crystal	symmetry	functional	Re(ε) at 633 nm	ε″(633 nm)
Sr4Pt3Ga	No. 25	r²SCAN	1.9	13